Computed values

Within DFT (r2SCAN), MgH(BH4) in Pbcm is found to have a volumetric mass density of 0.80 g/cm^3, an energy relative to competing phases of 69 meV atom⁻¹ and an E_coh of 2.98 eV atom⁻¹.

Cd1 Pb1 Te4 Tl2 in I-42m was studied in r2SCAN+rVV10, where its volumetric mass density equals 7.86 g/cm^3, its energy relative to competing phases equals 74 meV atom⁻¹, its E_coh equals 2.71 eV atom⁻¹ and its DOS at the Fermi level equals 0.07 per eV per atom.

Cu1 Ho1 Si1 in P6_3/mmc was studied in DFT-PBE, where its volumetric mass density equals 7.72 g/cm^3, its energy relative to competing phases equals -50 meV atom⁻¹ and its DOS at the Fermi level equals 0.38 per eV per atom.

B6 Co2 Mn1 Ta1 in Amm2 (no spin) was studied in DFT (r2SCAN), where its volumetric mass density equals 8.62 g/cm^3, its E_coh equals 6.09 eV atom⁻¹ and its DOS at the Fermi level equals 0.595 per eV per atom.